Relaxed structures from a DFT study of Mn substituting for Ru at the coincidence interface of RuAl(110) with Ti(0001)

They can include metastable forms and reference structures, such as a clean host or a free molecule. Learned potentials proposed many of the starting structures, and made any amorphous part.

A slab (Al60MnRu59Ti72, net moment 24.4 μB), relaxed in r2SCAN with the first 38 atoms held:
192
Lattice="8.9482 4.2182 0 -2.9827 12.6547 0 0 0 32.91" pbc="T T F"
Ti -0.05 1.439 13.501
Ti 7.728 8.187 13.545
Ti 4.975 8.47 13.54
Ti 6.72 10.925 13.5
Ti 3.974 11.203 13.536
Ti 5.659 13.474 13.548
Ti 2.778 13.701 13.467
Ti -0.127 13.909 13.457
Ti 6.041 5.853 13.583
Ti 3.259 6.085 13.623
Ti 0.498 6.358 13.594
Ti 2.273 8.807 13.621
Ti -0.477 9.043 13.622
Ti 1.592 3.727 13.684
Ti 1.17 11.446 13.688
Ti -1.696 11.624 13.747
Ti 4.458 3.516 13.753
Ti 4.365 16.001 13.763
Ru 5.856 7.551 15.637
Ru 5.816 11.782 15.647
Ru -0.094 3.385 15.675
Ru -0.136 7.584 15.672
Ru 2.866 7.565 15.673
Ru 2.815 11.728 15.696
Ru 5.859 3.344 15.783
Ru 2.894 3.369 15.753
Ru -0.166 11.747 15.761
Ru 5.826 15.987 15.783
Al 1.38 1.241 15.922
Al 1.354 13.876 15.913
Al 4.407 5.44 16.011
Al 7.379 5.45 15.969
Al 1.424 5.458 16.01
Al -1.681 9.682 16.003
Al 1.304 9.677 16.021
Al 4.324 9.673 15.977
Al 7.343 9.678 15.965
Al 4.301 13.88 15.953
Ti 1.536 2.226 6.514
Ti 7.665 6.664 6.512
Ti 4.85 6.894 6.529
Ti 2.043 7.139 6.535
Ti -0.766 7.38 6.516
Ti 6.514 9.236 6.527
Ti 3.701 9.468 6.525
Ti 0.901 9.715 6.538
Ti -1.91 9.954 6.523
Ti 5.357 11.832 6.499
Ti 2.53 12.065 6.51
Ti -0.287 12.291 6.54
Ti 4.208 14.413 6.516
Ti 1.376 14.652 6.522
Ti 6.019 4.309 6.556
Ti 3.203 4.555 6.561
Ti 0.386 4.792 6.551
Ti 5.85 16.729 6.557
Ti 6.726 10.855 8.742
Ti 3.905 11.089 8.738
Ti 5.581 13.444 8.746
Ti 2.762 13.675 8.74
Ti 0.095 1.483 8.753
Ti 4.569 3.596 8.815
Ti 1.756 3.816 8.802
Ti 6.221 5.93 8.765
Ti 3.397 6.167 8.787
Ti 0.588 6.402 8.778
Ti 7.884 8.263 8.78
Ti 5.069 8.503 8.781
Ti 2.255 8.741 8.797
Ti -0.556 8.982 8.779
Ti 1.09 11.324 8.78
Ti -1.728 11.551 8.807
Ti -0.069 13.906 8.751
Ti 4.397 16.011 8.816
Ti 1.471 2.206 11.225
Ti 7.589 6.628 11.222
Ti 4.804 6.876 11.24
Ti -0.779 7.398 11.223
Ti 6.488 9.27 11.239
Ti 3.687 9.517 11.233
Ti 5.335 11.855 11.19
Ti 2.511 12.059 11.224
Ti 4.22 14.405 11.232
Ti 1.36 14.64 11.218
Ti 5.985 4.267 11.319
Ti 3.162 4.513 11.322
Ti 0.357 4.784 11.287
Ti 2.014 7.146 11.266
Ti 0.896 9.749 11.264
Ti -1.905 9.954 11.254
Ti -0.294 12.259 11.271
Ti 5.838 16.691 11.299
Ru -0.114 1.237 17.974
Al 1.364 3.342 17.958
Al 4.36 3.336 17.988
Ru -0.125 5.449 17.988
Ru 2.873 5.449 18.013
Ru 5.861 5.456 17.998
Al -1.635 7.553 17.954
Al 1.364 7.557 17.961
Al 4.356 7.561 17.952
Al 7.342 7.562 17.951
Ru -0.149 9.66 18.012
Ru 2.851 9.666 18
Ru 5.839 9.663 17.981
Al -1.619 11.776 17.985
Al 1.354 11.772 17.975
Al 4.332 11.769 17.952
Ru -0.126 13.886 17.957
Ru 2.841 13.871 17.965
Ru 5.813 13.874 17.993
Al 4.343 15.991 17.997
Al 1.369 1.227 20.096
Ru -0.125 3.338 20.083
Ru 2.843 3.337 20.068
Ru 5.838 3.334 20.092
Al 4.365 5.446 20.124
Al 7.334 5.445 20.115
Al 1.362 5.45 20.111
Ru -0.133 7.553 20.077
Ru 2.86 7.555 20.078
Ru 5.843 7.558 20.076
Al -1.631 9.658 20.115
Al 1.361 9.661 20.113
Al 4.347 9.662 20.105
Al 7.328 9.664 20.103
Ru -0.128 11.771 20.094
Ru 2.851 11.77 20.085
Ru 5.828 11.77 20.078
Al 1.365 13.883 20.102
Al 4.327 13.881 20.112
Ru 5.849 15.99 20.074
Al 4.303 3.335 22.146
Al 4.387 15.992 22.149
Ru -0.123 1.234 22.208
Al 1.375 3.336 22.203
Ru -0.131 5.444 22.215
Ru 2.853 5.451 22.212
Al 4.353 7.546 22.191
Al 7.324 7.546 22.193
Al -1.622 7.555 22.187
Al 1.361 7.554 22.186
Ru -0.128 9.664 22.216
Ru 2.857 9.662 22.209
Ru 5.836 9.664 22.207
Al -1.633 11.772 22.207
Al 1.369 11.78 22.197
Al 4.341 11.78 22.195
Ru -0.13 13.876 22.207
Ru 5.835 13.876 22.212
Ru 5.839 5.401 22.263
Ru 2.853 13.926 22.26
Al 1.363 1.228 24.31
Ru 2.915 3.337 24.308
Ru -0.117 3.361 24.297
Al 1.375 5.452 24.316
Al 4.287 5.505 24.317
Al 7.388 5.507 24.313
Ru -0.13 7.554 24.292
Ru 2.844 7.582 24.299
Ru 5.837 7.552 24.297
Al -1.633 9.658 24.315
Al 1.364 9.671 24.31
Al 4.346 9.663 24.306
Al 7.326 9.655 24.31
Ru -0.139 11.749 24.297
Ru 5.847 11.744 24.302
Ru 2.855 11.774 24.299
Al 1.306 13.822 24.312
Al 4.402 13.822 24.317
Ru 5.776 15.991 24.309
Mn 5.837 3.337 24.387
Ru 5.838 5.296 26.319
Ru 2.854 14.029 26.32
Ru -0.101 1.24 26.419
Al 1.366 3.343 26.383
Ru -0.153 5.43 26.405
Ru 2.819 5.467 26.425
Al 4.374 7.508 26.38
Al 7.298 7.515 26.378
Al -1.599 7.555 26.39
Al 1.342 7.554 26.388
Ru -0.105 9.678 26.405
Ru 2.872 9.651 26.41
Ru 5.819 9.673 26.411
Al -1.622 11.764 26.385
Al 1.393 11.81 26.38
Al 4.318 11.817 26.382
Ru -0.155 13.868 26.418
Ru 5.871 13.86 26.425
Al 4.209 3.339 26.529
Al 4.482 15.986 26.53
